| crystal | symmetry | functional | remark | orientationally averaged effective hole mass (harmonic average) [m_0] |
|---|---|---|---|---|
| Sn2CaBaO6 | P4/mmm | vdW-DF-cx | doubtful | 1.066 |